Compound; System; Method; Remark; Result
amorphous Ga-Zn oxide (Ga:Zn = 2:1); "O atom (bonded to 2 Ga and 1 Zn; 3.30 Å from the defect) at interstitial H (charge +1; as a hydroxyl; nearest metals Ga at 2.5 Å, Ga at 2.6 Å, Ga at 2.7 Å, Zn at 2.9 Å and Ga at 2.9 Å)"; HSE06 on r2SCAN geometries; "such values missed their lab check; a learned potential made the glass; includes a lasting rearrangement of the glass"; oxygen-17 quadrupolar coupling C_Q 5.31 MHz
amorphous Ga2O3; "O atom (bonded to 3 Ga; 3.89 Å from the defect) at an O vacancy holding one H (charge -1; as H on metal; the missing O was bonded to 3 Ga; nearest metals Ga at 1.5 Å, Ga at 1.7 Å, Ga at 2.0 Å, Ga at 3.1 Å and Ga at 3.3 Å)"; DFT (r2SCAN); "such values missed their lab check; a learned potential made the glass; metals trap two of the electrons"; "oxygen-17 quadrupolar coupling C_Q 6.28 MHz; EFG tensor asymmetry 0.46"